DFT results

Calculations on the reaction [C6H5N]H* + HfCl4 → [C6H5N]HfCl3* + HCl at a full inhibitor layer of aniline (bound by aniline + NH2* → C6H6N* + NH3; 3.8 per nm²), less one molecule per cell, on aminated monoclinic HfO₂(001) with 3.8 × 10¹⁴ cm⁻² bridging NH₂ and 3.8 × 10¹⁴ cm⁻² bridging OH (1.06 nm² cell, gas at 10 Pa) with transition-state theory on rev-vdW-DF2//r2SCAN+rVV10 (remark: not checked against measurements; from a constrained structure, not a true saddle; the slab has a lower form; the true top may be higher; with estimated vibrations) yield a log10 of the rate constant of the reaction from the adsorbed state in s⁻¹ (250 °C) of 1.3.